First-principles data

| Compound | Case | Theory | Largest oxygen–tin–oxygen bond angle [deg] |
|---|---|---|---|
| gaseous SnH(OMe)3 | name: hydridotrimethoxotin | ωB97X-D3(BJ) | 111 |